* Sn2SeS in Pmn21: r2SCAN and r2SCAN+rVV10 static k value 29.2
* Sr2(PO4)I in P21/c: r2SCAN meta-GGA static k value 8.0